Relaxed structures from a DFT study of interstitial Si at the Si core of the Lomer edge dislocation in SiC (F-43m)

They can include metastable forms and reference structures, such as a clean host or a free molecule. Learned potentials proposed many of the starting structures, and made any amorphous part.

The defect in the dipole's cell (C280Si281), relaxed in r2SCAN:
561
Lattice="15.3561 -15.482 -1.5404 15.3562 15.482 1.5401 0 0 12.3218" pbc="T T T"
Si 15.294 -13.82 0
C 16.943 -12.721 0
C 13.901 -12.649 0
Si 15.733 -9.391 0.002
Si 18.804 -9.43 0.005
Si 12.728 -9.313 0.001
Si 9.723 -9.2 0
C 14.267 -8.259 0.001
C 17.298 -8.296 0.004
C 20.408 -8.335 0.01
C 8.185 -8.185 0
C 11.263 -8.199 0
Si 6.653 -5.141 -0.002
Si 9.725 -5.147 0
Si 12.742 -5.071 0.001
Si 15.745 -4.998 0.003
Si 18.827 -4.951 0.003
Si 21.97 -4.885 0.001
Si 25.12 -4.888 0
C 8.19 -4.153 -0.003
C 11.205 -4.054 0.001
C 5.187 -4.031 -0.006
C 14.187 -3.922 0.005
C 17.23 -3.868 0.002
C 20.349 -3.796 0.001
C 26.744 -3.797 0
C 23.546 -3.699 0
Si 7.061 -0.956 -0.005
Si 9.397 -1.042 0.027
Si 12.322 -0.756 0.034
Si 4.143 -0.671 0.008
Si 1.1 -0.584 0.001
Si 15.307 -0.604 0.001
Si 18.384 -0.523 0.001
Si 28.717 -0.518 0
Si 21.563 -0.367 0
Si 25.533 -0.366 0
C 10.708 0.246 0.07
C 15.054 -14.906 1.541
Si 14.063 -11.561 1.54
Si 17.107 -11.628 1.54
C 18.743 -10.553 1.541
C 15.652 -10.485 1.54
C 12.669 -10.368 1.54
Si 8.185 -7.171 1.539
Si 11.267 -7.178 1.54
Si 14.285 -7.194 1.541
Si 17.322 -7.191 1.543
Si 20.426 -7.198 1.546
Si 23.542 -7.217 1.541
C 6.641 -6.16 1.538
C 9.731 -6.164 1.539
C 12.777 -6.116 1.541
C 15.79 -6.085 1.543
C 18.865 -6.072 1.544
C 21.989 -6.041 1.542
Si 8.185 -3.151 1.538
Si 5.255 -2.991 1.538
Si 17.118 -2.768 1.543
Si 20.27 -2.671 1.541
Si 26.826 -2.672 1.541
Si 23.548 -2.542 1.541
C 6.774 -2.011 1.53
C 3.913 -1.754 1.543
C 15.496 -1.687 1.544
C 18.58 -1.618 1.542
C 28.517 -1.615 1.541
C 21.782 -1.484 1.541
C 25.312 -1.483 1.541
Si 6.183 1.449 1.54
Si 10.252 1.382 1.529
Si 3.017 1.6 1.539
Si 13.375 1.575 1.536
Si 16.443 1.654 1.539
Si 19.451 1.757 1.54
Si 27.638 1.759 1.54
Si 22.256 2.087 1.54
Si 24.83 2.087 1.54
C 8.114 2.419 1.501
C 11.636 2.644 1.537
C 4.736 2.669 1.541
C 14.788 2.752 1.54
C 17.829 2.831 1.54
C 20.706 3.052 1.54
C 26.38 3.052 1.54
C 23.543 3.325 1.54
Si 9.741 5.923 1.534
Si 12.906 6.033 1.539
Si 15.99 6.088 1.541
Si 18.998 6.17 1.54
Si 22.002 6.283 1.54
C 8.177 7.101 1.54
C 11.292 7.111 1.536
C 14.418 7.174 1.54
C 17.458 7.224 1.54
C 20.463 7.285 1.54
Si 19.003 10.429 1.537
Si 12.906 10.527 1.54
Si 15.997 10.495 1.54
C 14.509 11.618 1.541
C 17.563 11.581 1.54
Si 11.147 -3.028 1.55
Si 14.081 -2.852 1.554
C 9.628 -2.057 1.558
C 12.505 -1.808 1.567
Si 6.583 5.97 1.554
Si 15.302 -13.819 3.081
C 16.955 -12.721 3.08
C 13.906 -12.649 3.081
Si 15.74 -9.394 3.08
Si 18.817 -9.439 3.08
Si 12.73 -9.314 3.08
Si 9.724 -9.2 3.08
C 20.425 -8.352 3.08
C 14.271 -8.262 3.08
C 17.308 -8.303 3.08
C 8.184 -8.185 3.08
C 11.264 -8.2 3.08
Si 9.721 -5.152 3.08
Si 6.648 -5.146 3.079
Si 12.742 -5.077 3.084
Si 15.744 -4.999 3.085
Si 18.825 -4.948 3.081
Si 21.971 -4.885 3.081
Si 25.12 -4.888 3.081
C 8.185 -4.161 3.078
C 11.205 -4.066 3.087
C 5.179 -4.041 3.078
C 14.184 -3.926 3.089
C 17.225 -3.865 3.082
C 20.347 -3.795 3.081
C 26.744 -3.798 3.081
C 23.546 -3.699 3.081
Si 7.039 -1.018 3.077
Si 9.346 -1.04 3.084
Si 4.165 -0.671 3.081
Si 12.23 -0.702 3.084
Si 1.112 -0.583 3.081
Si 15.274 -0.596 3.081
Si 18.371 -0.521 3.081
Si 28.723 -0.517 3.081
Si 21.558 -0.367 3.081
Si 25.534 -0.366 3.081
C 5.883 0.388 3.082
C 10.507 0.361 3.089
C 2.783 0.518 3.081
C 13.599 0.501 3.081
C 16.681 0.57 3.081
C 19.771 0.672 3.081
C 27.318 0.673 3.081
C 22.727 1.07 3.081
C 24.361 1.07 3.081
Si 8.173 3.566 3.071
Si 4.886 3.769 3.081
Si 11.477 3.752 3.08
Si 14.619 3.846 3.08
Si 17.666 3.92 3.08
Si 20.612 4.104 3.08
Si 26.472 4.104 3.08
Si 23.542 4.291 3.08
C 6.58 4.785 3.08
C 9.776 4.763 3.074
C 12.977 4.914 3.08
C 16.073 4.993 3.081
C 19.058 5.113 3.081
C 22.013 5.276 3.08
C 25.069 5.276 3.08
Si 11.292 8.265 3.079
Si 14.406 8.286 3.08
Si 17.448 8.295 3.079
Si 20.461 8.308 3.079
C 9.741 9.436 3.081
C 12.859 9.397 3.08
C 15.942 9.401 3.08
C 18.957 9.378 3.078
Si 14.625 12.72 3.081
Si 17.681 12.663 3.083
C 16.252 13.81 3.082
C 15.054 -14.906 4.62
Si 14.062 -11.561 4.621
Si 17.107 -11.628 4.621
C 18.743 -10.554 4.619
C 15.652 -10.485 4.62
C 12.669 -10.368 4.621
Si 8.183 -7.173 4.621
Si 11.266 -7.18 4.621
Si 14.286 -7.197 4.62
Si 17.323 -7.193 4.618
Si 20.426 -7.198 4.615
Si 23.542 -7.217 4.62
C 6.639 -6.162 4.621
C 9.729 -6.167 4.621
C 12.779 -6.122 4.62
C 15.792 -6.09 4.62
C 18.865 -6.073 4.617
C 21.989 -6.042 4.62
Si 8.185 -3.161 4.621
Si 5.252 -3 4.621
Si 11.13 -3.021 4.621
Si 14.059 -2.837 4.621
Si 17.109 -2.765 4.621
Si 20.266 -2.671 4.621
Si 26.827 -2.671 4.621
Si 23.547 -2.542 4.621
C 6.773 -2.028 4.621
C 9.611 -2.047 4.621
C 3.921 -1.752 4.621
C 12.464 -1.775 4.621
C 15.48 -1.68 4.621
C 18.571 -1.616 4.621
C 28.52 -1.614 4.621
C 21.779 -1.483 4.621
C 25.313 -1.483 4.621
Si 6.218 1.44 4.621
Si 10.156 1.427 4.621
Si 3.033 1.601 4.621
Si 13.344 1.588 4.621
Si 16.431 1.657 4.621
Si 19.446 1.758 4.621
Si 27.642 1.76 4.621
Si 22.255 2.087 4.621
Si 24.831 2.087 4.621
C 8.178 2.403 4.621
C 11.607 2.647 4.621
C 4.763 2.662 4.621
C 14.774 2.752 4.621
C 17.823 2.83 4.621
C 20.703 3.052 4.621
C 26.382 3.052 4.621
C 23.542 3.325 4.621
Si 6.612 5.941 4.621
Si 9.749 5.928 4.621
Si 12.907 6.032 4.621
Si 15.989 6.087 4.62
Si 18.997 6.17 4.62
Si 22.002 6.283 4.62
C 8.185 7.099 4.621
C 11.297 7.114 4.621
C 14.418 7.173 4.621
C 17.458 7.224 4.62
C 20.462 7.285 4.62
Si 18.998 10.424 4.62
Si 12.905 10.526 4.621
Si 15.995 10.493 4.622
C 14.508 11.617 4.621
C 17.56 11.578 4.622
Si 15.294 -13.82 6.162
C 16.942 -12.721 6.161
C 13.901 -12.649 6.161
Si 15.733 -9.392 6.16
Si 18.804 -9.431 6.156
Si 12.727 -9.313 6.161
Si 9.722 -9.2 6.161
C 14.267 -8.26 6.161
C 17.299 -8.298 6.158
C 20.408 -8.336 6.151
C 8.184 -8.184 6.162
C 11.262 -8.199 6.161
Si 9.721 -5.152 6.161
Si 6.647 -5.146 6.162
Si 12.741 -5.077 6.157
Si 15.744 -5 6.156
Si 18.825 -4.95 6.158
Si 21.969 -4.885 6.16
Si 25.119 -4.888 6.161
C 8.185 -4.161 6.164
C 11.205 -4.066 6.155
C 5.179 -4.041 6.164
C 14.184 -3.926 6.152
C 17.226 -3.867 6.159
C 20.347 -3.796 6.16
C 26.743 -3.798 6.161
C 23.545 -3.699 6.16
Si 7.039 -1.018 6.164
Si 9.346 -1.04 6.158
Si 4.165 -0.671 6.161
Si 12.23 -0.702 6.158
Si 1.112 -0.583 6.161
Si 15.274 -0.596 6.161
Si 18.371 -0.521 6.161
Si 28.723 -0.517 6.161
Si 21.558 -0.367 6.161
Si 25.533 -0.366 6.161
C 5.882 0.388 6.16
C 10.507 0.361 6.153
C 2.783 0.518 6.161
C 13.599 0.501 6.161
C 16.681 0.57 6.161
C 19.771 0.672 6.161
C 27.318 0.673 6.161
C 22.726 1.07 6.161
C 24.361 1.07 6.161
Si 8.173 3.566 6.171
Si 4.886 3.769 6.16
Si 11.477 3.752 6.162
Si 14.619 3.847 6.161
Si 17.666 3.92 6.161
Si 20.612 4.105 6.161
Si 26.472 4.105 6.161
Si 23.541 4.291 6.161
C 6.58 4.785 6.162
C 9.776 4.763 6.167
C 12.977 4.914 6.162
C 16.074 4.994 6.161
C 19.058 5.114 6.161
C 22.013 5.277 6.161
C 25.069 5.276 6.161
Si 11.291 8.264 6.162
Si 14.405 8.285 6.161
Si 17.446 8.294 6.161
Si 20.459 8.307 6.161
C 9.741 9.436 6.161
C 12.859 9.397 6.162
C 15.94 9.399 6.161
C 18.954 9.375 6.161
Si 14.627 12.721 6.161
Si 17.684 12.664 6.161
C 16.257 13.812 6.161
C 15.04 -14.908 7.701
Si 14.051 -11.561 7.702
Si 17.082 -11.627 7.702
C 15.636 -10.48 7.7
C 18.709 -10.538 7.697
C 12.662 -10.366 7.701
Si 8.184 -7.171 7.702
Si 11.266 -7.178 7.702
Si 14.283 -7.193 7.701
Si 17.318 -7.191 7.699
Si 20.421 -7.196 7.697
Si 23.537 -7.215 7.701
C 6.64 -6.16 7.704
C 9.73 -6.164 7.703
C 12.776 -6.115 7.701
C 15.788 -6.085 7.699
C 18.862 -6.072 7.699
C 21.985 -6.04 7.7
Si 8.185 -3.151 7.704
Si 5.255 -2.991 7.704
Si 11.147 -3.029 7.692
Si 14.081 -2.853 7.688
Si 17.119 -2.769 7.699
Si 20.269 -2.672 7.7
Si 26.826 -2.671 7.701
Si 23.547 -2.542 7.701
C 9.628 -2.057 7.684
C 6.774 -2.011 7.712
C 3.913 -1.754 7.698
C 12.505 -1.808 7.675
C 15.497 -1.688 7.698
C 18.579 -1.619 7.7
C 28.517 -1.615 7.7
C 21.782 -1.484 7.701
C 25.312 -1.483 7.701
Si 6.183 1.449 7.702
Si 10.253 1.382 7.713
Si 3.016 1.6 7.703
Si 13.375 1.575 7.705
Si 16.443 1.654 7.702
Si 19.451 1.757 7.702
Si 27.638 1.759 7.701
Si 22.256 2.087 7.701
Si 24.83 2.087 7.701
C 8.113 2.42 7.74
C 11.636 2.644 7.705
C 4.736 2.669 7.701
C 14.788 2.752 7.702
C 17.829 2.831 7.701
C 20.705 3.053 7.701
C 26.38 3.053 7.701
C 23.542 3.325 7.701
Si 9.741 5.923 7.708
Si 6.583 5.97 7.688
Si 12.906 6.032 7.703
Si 15.99 6.088 7.701
Si 18.998 6.171 7.701
Si 22.001 6.283 7.701
C 8.177 7.101 7.702
C 11.292 7.111 7.706
C 14.418 7.173 7.702
C 17.458 7.225 7.702
C 20.462 7.286 7.702
Si 18.998 10.423 7.702
Si 12.905 10.526 7.701
Si 15.995 10.493 7.701
C 14.508 11.618 7.701
C 17.56 11.578 7.7
Si 15.27 -13.819 9.241
C 16.887 -12.719 9.242
C 13.881 -12.649 9.242
Si 15.728 -9.391 9.242
Si 18.796 -9.43 9.241
Si 12.725 -9.312 9.242
Si 9.722 -9.2 9.242
C 14.264 -8.258 9.242
C 17.293 -8.295 9.241
C 20.401 -8.335 9.241
C 8.184 -8.184 9.242
C 11.262 -8.198 9.242
Si 6.653 -5.141 9.244
Si 9.724 -5.147 9.243
Si 12.742 -5.072 9.242
Si 15.745 -4.998 9.24
Si 18.826 -4.951 9.241
Si 21.969 -4.885 9.241
Si 25.119 -4.888 9.241
C 8.19 -4.153 9.245
C 11.205 -4.055 9.242
C 5.187 -4.031 9.248
C 14.187 -3.923 9.237
C 17.229 -3.868 9.24
C 20.348 -3.796 9.241
C 26.743 -3.797 9.241
C 23.546 -3.699 9.241
Si 7.06 -0.956 9.247
Si 9.397 -1.042 9.215
Si 12.322 -0.756 9.208
Si 4.142 -0.671 9.233
Si 1.1 -0.584 9.24
Si 15.308 -0.604 9.24
Si 18.384 -0.523 9.241
Si 28.717 -0.518 9.241
Si 21.562 -0.367 9.241
Si 25.532 -0.366 9.241
C 10.708 0.246 9.172
C 5.816 0.395 9.231
C 2.754 0.515 9.241
C 13.662 0.482 9.239
C 16.709 0.565 9.241
C 19.783 0.67 9.241
C 27.312 0.672 9.241
C 22.729 1.07 9.241
C 24.361 1.07 9.241
Si 8.041 3.648 9.23
Si 11.489 3.734 9.248
Si 4.827 3.78 9.238
Si 14.631 3.845 9.242
Si 17.671 3.92 9.242
Si 20.614 4.105 9.242
Si 26.468 4.105 9.242
Si 23.541 4.291 9.242
C 6.51 4.845 9.22
C 12.977 4.914 9.243
C 16.078 4.996 9.241
C 19.06 5.115 9.241
C 22.014 5.277 9.241
C 25.067 5.277 9.241
Si 11.291 8.266 9.243
Si 14.406 8.287 9.242
Si 17.448 8.295 9.243
Si 20.461 8.308 9.243
C 9.739 9.436 9.242
C 12.859 9.398 9.242
C 15.941 9.4 9.242
C 18.957 9.378 9.244
Si 14.625 12.72 9.241
Si 17.681 12.663 9.239
C 16.252 13.81 9.24
C 9.75 4.743 9.262
C 15.04 -14.908 10.782
Si 14.051 -11.561 10.781
Si 17.081 -11.627 10.781
C 15.636 -10.48 10.783
C 18.708 -10.538 10.786
C 12.662 -10.366 10.782
Si 8.185 -7.171 10.782
Si 11.267 -7.178 10.782
Si 14.283 -7.193 10.782
Si 17.319 -7.19 10.783
Si 20.422 -7.196 10.785
Si 23.537 -7.215 10.782
C 6.642 -6.161 10.782
C 9.732 -6.163 10.782
C 12.777 -6.114 10.782
C 15.789 -6.084 10.783
C 18.863 -6.072 10.783
C 21.986 -6.04 10.782
Si 8.196 -3.142 10.782
Si 5.271 -2.973 10.782
Si 11.146 -3.013 10.782
Si 14.084 -2.85 10.782
Si 17.124 -2.771 10.782
Si 20.271 -2.672 10.782
Si 26.826 -2.671 10.781
Si 23.548 -2.542 10.782
C 6.805 -1.983 10.782
C 9.622 -2.029 10.782
C 12.51 -1.798 10.782
C 3.921 -1.747 10.782
C 15.506 -1.691 10.782
C 18.585 -1.62 10.782
C 28.517 -1.615 10.782
C 21.784 -1.484 10.782
C 25.312 -1.483 10.782
Si 8.405 1.05 10.78
Si 10.613 1.21 10.782
Si 5.971 1.497 10.782
Si 2.946 1.607 10.782
Si 13.451 1.567 10.782
Si 16.468 1.652 10.782
Si 19.46 1.757 10.782
Si 27.629 1.759 10.782
Si 22.258 2.087 10.782
Si 24.828 2.088 10.782
C 11.767 2.632 10.782
C 4.573 2.684 10.782
C 7.577 2.65 10.782
C 14.836 2.751 10.782
C 17.846 2.831 10.782
C 20.711 3.053 10.782
C 26.374 3.053 10.782
C 23.542 3.326 10.782
Si 9.735 5.928 10.782
Si 6.575 5.974 10.782
Si 12.904 6.033 10.782
Si 15.99 6.089 10.782
Si 18.998 6.17 10.782
Si 22.002 6.283 10.782
C 8.171 7.103 10.782
C 11.291 7.113 10.782
C 14.418 7.174 10.782
C 17.459 7.225 10.782
C 20.463 7.285 10.782
Si 19.003 10.429 10.785
Si 12.906 10.527 10.782
Si 15.997 10.495 10.782
C 14.509 11.618 10.781
C 17.563 11.581 10.782
C 5.816 0.395 12.333
C 2.754 0.514 12.322
C 13.661 0.482 12.325
C 16.709 0.565 12.323
C 19.783 0.67 12.322
C 27.312 0.671 12.322
C 22.729 1.069 12.322
C 24.361 1.07 12.322
Si 8.041 3.648 12.333
Si 11.489 3.735 12.316
Si 4.827 3.781 12.326
Si 14.631 3.845 12.321
Si 17.671 3.919 12.322
Si 20.614 4.105 12.322
Si 26.468 4.105 12.322
Si 23.541 4.291 12.322
C 9.75 4.744 12.302
C 6.51 4.845 12.343
C 12.977 4.914 12.321
C 16.078 4.996 12.323
C 19.06 5.115 12.322
C 22.014 5.277 12.322
C 25.067 5.277 12.322
Si 11.291 8.266 12.32
Si 14.406 8.287 12.322
Si 17.448 8.295 12.322
Si 20.462 8.308 12.322
C 9.739 9.436 12.322
C 12.859 9.398 12.322
C 15.942 9.401 12.322
C 18.957 9.377 12.322
Si 14.626 12.721 12.322
Si 17.685 12.666 12.322
C 16.253 13.81 12.322
